First-principles data

r²SCAN+rVV10 predicts that Pb1 S2 Se2 Ti1 (P3m1) (on the lattice of SnTiS2Se2) has an electronic DOS in a window of about ±0.4 eV centered on the Fermi energy of 0.261 states/eV per atom.